Computed values

Crystal & Case & Theory & Remark & √(C_33^D/ρ) [km/s] \\
\hline
wurtzite Al₀.₇₅Sc₀.₂₅N containing 16.7 at.% lanthanum relative to total cations & (0001) layer biaxially strained by +2%, one Al₂₈Sc₁₂La₈N₄₈ quasirandom cell, no configurational averaging & r2SCAN+rVV10 & not checked against measurements & 7.43 \\
w-Al₀.₆₇Sc₀.₃₃N with 12.5% Ti and 4.17% compensating vacancies on the cation sublattice & zero external stress, random alloy modelled by one Al₂₄Sc₁₆Ti₆N₄₈ SQS & r2SCAN meta-GGA & - & 7.85 \\
cation-deficient wurtzite AlN with 2.08% of cation sites vacant to compensate O on 6.25% of anion sites & variable-cell relaxation to zero stress, Al₄₇N₄₅O₃ supercell & HSE06 hybrid DFT & - & 10.93 \\
wurtzite AlN with Ca on 16.7% of the cation sites and Si on 16.7% of the cation sites & (0001) film at 0% biaxial strain, one quasi-random Al32Ca8Si8N48 cell & GGA-PBEsol & not checked against measurements & 9.49 \\
w-Al₀.₇₅Sc₀.₂₅N with 12.5% Hf and 4.17% compensating vacancies on the cation sublattice & zero external stress, random alloy modelled by one Al₂₈Sc₁₂Hf₆N₄₈ SQS & HSE06 hybrid DFT & - & 7.50 \\
wurtzite Al₀.₇₅Sc₀.₂₅N alloyed with Zn and Si at 2.08% and 2.08% of the cation sites, respectively & zero external stress, random alloy modelled by one Al₃₄Sc₁₂SiZnN₄₈ SQS & r2SCAN meta-GGA & - & 9.34 \\
wurtzite AlN alloyed with Ca and Ti at 8.33% and 8.33% of the cation sites, respectively & (0001) layer biaxially strained by -1%, one Al₄₀Ca₄Ti₄N₄₈ quasirandom cell, no configurational averaging & GGA-PBEsol & not checked against measurements & 9.78 \\
wurtzite GaN alloyed with Be and Sn at 25% and 25% of the cation sites, respectively & zero external stress, random alloy modelled by one Ga₂₄Be₁₂Sn₁₂N₄₈ SQS & r2SCAN meta-GGA & not checked against measurements & 7.55 \\